formula, space group, case, functional, remark, result
"2×1-reconstructed Si(001), otherwise H-terminated", -, "reaction Si3H8(g) → SiH(SiH3)2* + H* (dissociative adsorption) at neighbouring atoms of two dimers in one row (bare Si and bare Si), surface supercell of 2.36 nm²", transition-state theory on r²SCAN+rVV10, this method missed its lab check on barriers; the saddle may be that of another motion, "decadic logarithm of the rate per available site in 1/s, from the gas phase over the barrier, at 1 Torr and 400 °C 3.4; decadic logarithm of the rate per available site in 1/s, from the gas phase over the barrier, at 1 Torr and 600 °C 2.9; decadic logarithm of the rate per available site in 1/s, from the gas phase over the barrier, at 1 Torr and 800 °C 2.5; decadic logarithm of the rate per available site in 1/s, from the gas phase over the barrier, at 1 Torr and 1000 °C 2.3"
adsorbate-free Co (0001) facet, -, "N atom (in N2; bonded to N) of reacted N2O (split into N2 (on Co) and O (on Co)), areal coverage of 1.19 per square nanometer", r²SCAN ΔSCF on r²SCAN+rVV10 geometries, not checked against measurements; other products may be lower, "core-level N 1s binding-energy shift (relative to N bonded to N and O in gaseous N2O, after adding the adsorbate-free surface's work function) -8.68 eV; initial-state part of the N 1s shift (relative to N bonded to N and O in gaseous N2O, after adding the adsorbate-free surface's work function) -3.43 eV; final-state (screening) part of the N 1s shift (relative to N bonded to N and O in gaseous N2O, after adding the adsorbate-free surface's work function) -5.25 eV"
"ZrO₂, antipolar o-phase (Pbca), Al on 6.25% of cation sites, 1.56% of O sites vacant for charge compensation and another 3.12% of O sites vacant without compensation", -, "zero external stress, random alloy modelled by one Zr₃₀Al₂O₆₁ SQS", HSE06 on r²SCAN+rVV10 geometries, not checked against measurements, energy referenced to the polar Pca21 structure 23.9 meV per formula unit
amorphous InGaZnO₄, -, "O atom (bonded to 1 In, 2 Ga and 1 Zn; 3.15 Å from the defect) at interstitial H (charge -1; as a hydroxyl; nearest metals Zn at 2.3 Å, Ga at 2.5 Å, Zn at 2.8 Å, Ga at 2.9 Å and Ga at 3.2 Å)", HSE06 on r²SCAN geometries, "such values missed their lab check; a learned potential made the glass; it may ionize in a larger cell; metals trap two of the electrons, and in HSE06 such forms are almost never as stable as charge +1; includes a lasting rearrangement of the glass", ¹⁷O quadrupole coupling C_Q (eQV_zz/h) 3.67 MHz
4H-SiC, P63mc, "O on C's site next to a vacancy of Si, 4H polytype, charge +1, spin 3/2, on the hexagonal site of C and the quasi-cubic site of Si, about Cs symmetry, nucleus: C with 3 Si at 1.84 to 1.85 Å, with the most spin, mean of 3 alike", PBEsol on HSE06 geometries, a state with opposed spins is lower; not HSE06's ground state, A_iso(¹³C) 27.3 MHz; ¹³C anisotropic hyperfine parameter b (A∥ = a + 2b) 18.7 MHz; atomic spin population (Voronoi partitioning) 0.676 electrons
bare W(110), -, "reaction WCl5 → WCl4* + Cl* at a full inhibitor layer of acetic acid (bound by AcOH → C2H3O2* + ½ H2; 7.4 per nm²), less one molecule per cell,, 1.48 nm² cell, gas at 10 Pa", transition-state theory on optB88-vdW//r²SCAN+rVV10, "not checked against measurements; each molecule is taken to wait as the bound ion; the adsorbed precursor is ionized, so this holds only at about one per cell; the inhibitors move aside, over an unknown barrier; the product can fall back, so it assumes a further step that takes 1 s; with estimated vibrations", "log10 of the site-normalized net reaction rate in s⁻¹ at 250 °C, with competing channels neglected -10.8; log10 of the site-normalized net reaction rate in s⁻¹ at 400 °C, with competing channels neglected -11.4; log10 of the site-normalized net reaction rate in s⁻¹ at 550 °C, with competing channels neglected -11.8"
α-cristobalite SiO2(101) with 4.9 Si-H per nm², -, "etch step (*O)3SiH + HF(g) + NH3(g) → (*O)3SiF + H2(g) + NH3(g) (HF replacing H, with NH3 as the proton's relay), 1.63 nm² cell", r²SCAN+rVV10, -, d(Si–F) of the new bond in the product 1.58 Å
isolated neutral Y–Sb diatomic system, -, lowest-energy electronic solution found, scalar-relativistic r²SCAN, -, energy gap between the two lowest electronic configurations found at 1.4 Å 0.67 eV; energy gap between the two lowest electronic configurations found at 1.5 Å 0.56 eV; energy gap between the two lowest electronic configurations found at 1.6 Å 0.30 eV; energy gap between the two lowest electronic configurations found at 1.8 Å 0.04 eV; energy gap between the two lowest electronic configurations found at 2 Å 0.20 eV; energy gap between the two lowest electronic configurations found at 2.2 Å 0.49 eV
gaseous ZrCl3(SH), -, -, PBE0-D3(BJ), -, "d(Zr-Cl), centre to ligand 2.323 Å; d(Zr-S), centre to ligand 2.412 Å; IAO net atomic charge on the central zirconium atom 1.22 e; QTAIM atomic charge q(Zr) at the central atom 2.31 e"
beta-Si3N4, P63/m, "Si on N's site next to a vacancy of N, charge -1, spin 1/2, on the N site with 3 Si at a mean 1.74 Å and the N site with 3 Si at a mean 1.74 Å, about C1 symmetry, nucleus: Si with 3 Si at 2.17 to 2.21 Å, part of the defect, 2.54 Å from the atom with the most spin", HSE06 hybrid DFT, this charge is never the stable one; the isotropic part lacks core polarization, smallest-magnitude principal value of the ²⁹Si hyperfine tensor -145 MHz; intermediate-magnitude principal value of the ²⁹Si hyperfine tensor -159 MHz; silicon-29 hyperfine interaction along the principal axis of strongest coupling -168 MHz
H⁻ production by DEA to gas-phase SiHF₂I with SiF₂I as the neutral fragment, -, -, ωB97M-V//ωB97X-D3(BJ), not checked against measurements, 0 K thermochemical limit for the reaction 3.21 eV
"aminated monoclinic HfO2(001), with 3.8 bridging NH2 and 3.8 bridging OH per nm²", -, "recoil ejection of OH from the surface, recoil group: whole OH, direction: outward normal, O-Hf bonds to surface: 2, depth of group's O below highest atom: 1.69 Å, cell: 1.06 nm², temperature: 0 K", r2SCAN meta-GGA, -, mean length of its O-Hf bonds to the surface (before the kick) 2.15 Å; O-H bond length within the group (before the kick) 1.00 Å; net Bader (AIM) charge on the group in the pre-recoil state -0.70 e; net atomic charge from Bader analysis of the O atom about to be kicked -1.37 e; average net atomic charge (Bader) per Hf atom bonded to it before the recoil is applied 2.58 e